According to HSE06, ThPN3 (Pm-3m) has a volume of 9.8 Å³/atom.